r2SCAN meta-GGA run on CaO8Rh4 (No. 166) finished: formation energy from the elements = -1.3 eV per atom